Simulation summary

K5U2Cl12 in C2/m, #12 was studied in r2SCAN+U, where its site-projected magnetic moment of U equals 2.32 Bohr magnetons.